First-principles data

DFT (r2SCAN) gives MnPd$_2$Au in P4/mmm a bare Drude plasma energy of 5.69 eV, a lowest unscreened intraband plasma energy over electric-field directions of 5.63 eV, a solar absorptivity of the opaque material of 40 %, a luminous transmittance of a 10 nm thick film of 14 %, a hyperbolic spectral bandwidth Δ(ħω) of 0.00 eV and an average interband dielectric loss factor ε″ over the 800–2500 nm band of 15.